DFT results

Sc2IrCu (Fm-3m), +2.4% biaxial strain in the (110) plane
functional: HSE
computed band-gap energy: 0.00 eV

Mg2ZnNi (P4/mmm)
functional: GGA-PBEsol
bulk modulus K: 77 GPa

ordered WSi<sub>0.75</sub>Ge<sub>1.25</sub> (Imm2)
functional: PET-OMAD-S (machine-learned potential)
bulk modulus K: 196 GPa

hexagonal diamond silicon (P6<sub>3</sub>/mmc), biaxial ε<sub>∥</sub> = -0.75%, (0001) plane
functional: EDIP (force field)
lowest Γ-point phonon frequency excluding acoustic modes (imaginary reported as negative): 188.3 1/cm

Al<sub>3</sub>PtRu<sub>2</sub> (Cmmm)
functional: HSE
remark: doubtful: it includes the strain energy of another functional's geometry
enthalpy of formation: -1.10 eV atom⁻¹

AlNi<sub>2</sub>Pd (P4/mmm), uniaxial strain ∥ [001]: -0.5%
functional: DFT-LDA
net magnetic moment μ: 0.11 Bohr magnetons per atom

CuGaHf (P-6m2)
functional: GGA-PBEsol
atomic volume: 15.8 Å³/atom

nickel oxide (NiO) (R-3m), uniaxial strain ∥ [11-20]: -0.75%
functional: WC+U
maximum atom-resolved spin moment: 1.728 μ_B
experiment: unstrained NiO (NaCl type, rhombohedrally distorted, R-3m): ordered moment = 1.8 μB (for Ni)

ordered MgScMo<sub>0.5</sub>W<sub>0.5</sub>O<sub>4</sub> (C2/m), uniaxial strain ∥ [010]: +1.5%
functional: optB86b-vdW
remark: not the ground state
maximum atom-resolved spin moment: 1.633 μ_B

Ba<sub>4</sub>C<sub>2</sub>CuLiO<sub>10</sub> (I-42m)
functional: GGA-PBEsol
lowest Γ-point phonon frequency excluding acoustic modes (imaginary reported as negative): 56.83 1/cm
mean electronic dielectric constant ε<sub>∞</sub>: 4.042
long-wavelength index of refraction (isotropic average): 2.010

KNbO<sub>6</sub>Sc<sub>2</sub> (C2/m), constrained to the KY<sub>2</sub>NbO<sub>6</sub> lattice
functional: DD-RSH-CAM
computed band-gap energy: 6.24 eV

MoNV (P3m1), constrained to the TiVN lattice
functional: GGA-PBEsol
ab-plane electron-phonon resistivity at 300 K: 23.06 μΩ cm
c-axis electron-phonon resistivity at 300 K: 17.95 μΩ cm
λ<sub>ep</sub>: 0.878
electron mean free path λ (300 K): 2.904 nm

MoPd<sub>4</sub> (I4/m), biaxial ε<sub>∥</sub> = +2%, (001) plane
functional: MEAM (force field)
lowest Γ-point phonon frequency excluding acoustic modes (imaginary reported as negative): 114.9 1/cm

Gd<sub>3</sub>Na<sub>2</sub>RbS<sub>6</sub> (C2/m)
functional: SevenNet-l3i5 (machine-learned potential)
remark: without LO-TO splitting
highest phonon wavenumber at q = 0 (without LO–TO splitting): 269 1/cm

FeB-type hafnium monosilicide, at 7.5 GPa
functional: HSE
remark: without LO-TO splitting
highest phonon wavenumber at q = 0 (without LO–TO splitting): 443 1/cm

half-Heusler RuTeZr
functional: r²SCAN
unit cell dimension a: 6.294 Å
crystallographic density D<sub>x</sub>: 8.522 g cm⁻³
average nearest-neighbor distance: 2.725 Å
shortest bond length from Ru to its first coordination sphere: 2.725 Å
d<sub>max</sub> from Ru to its first coordination shell: 2.725 Å

AgAl<sub>4</sub>RhY<sub>2</sub> (Amm2)
functional: MS0
DOS near E<sub>F</sub> (about ±0.2 eV): 0.439 states/eV per atom

SbP5 (Cm)
functional: r2SCAN+D3(BJ)
atomic volume: 21.5 Å³/atom

AgF<sub>6</sub>MgNa (P312)
functional: SCAN
remark: doubtful: a missing or small moment may come from starting with too little spin, or none
DOS near E<sub>F</sub> (about ±0.2 eV): 1.109 states/eV per atom

AsBaBiCaO<sub>6</sub> (R3)
functional: SOGGA11
m<sub>e</sub>*: 0.44 m0

Ag2HgCl2Br2 (C2), +3.38% shear strain between [001] and [010]
functional: DFT-LDA
computed lowest direct bandgap: 1.049 eV

GeSi<sub>2</sub> (Imma)
functional: Tersoff (force field)
atomic volume: 20.8 Å³/atom

PbCdBr2I2 (C2/m)
functional: HSE06+D3(BJ)
remark: without LO-TO splitting
highest phonon wavenumber at q = 0 (without LO–TO splitting): 139 1/cm

CoPt4Ni (P4/mmm), +2.25% uniaxial strain along [100]
functional: EAM (force field)
atomic volume: 13.6 Å³/atom